DFT results

Formula & Space group & Theory & Polycrystalline longitudinal sound velocity [km s⁻¹] & Polycrystalline shear wave velocity [km s⁻¹] & Elastic-constant Debye temperature TD [K] & experiment \\
\hline
Ga2Al2PSb2As & Pmm2 & DFT-PBEsol & 4.962 & 2.816 & 318.6 & - \\
Pd3Tl2SeS & R3m & DFT-HSE06 & 2.682 & 1.042 & 128.2 & - \\
Nb4Ir4Ga2BiSb & I-4 & DFT-PBEsol & 4.876 & 2.443 & 306.0 & - \\
WMo3P6SbAs & Cm & DFT-PBEsol & 6.653 & 3.967 & 524.8 & - \\
cubic calcium metasilicate perovskite & - & DFT-PBEsol & 10.29 & 6.198 & 977.2 & CaSiO3 (wollastonite, P-1): longitudinal speed of sound = 7.48 km/s, transverse speed of sound = 4.26 km/s, Debye temperature = 594 K (from elastic constants) \\
Y2FeGa6 & Fm-3m & MACE-MPA-0 (machine-learned potential) & 4.465 & 2.468 & 310.7 & - \\
Mg3HgTe2Se2 & Cmm2 & WC & 3.540 & 1.585 & 170.4 & - \\
AlGa3N3P & Pm & SevenNet-l3i5 (machine-learned potential) & 6.356 & 3.426 & 480.4 & - \\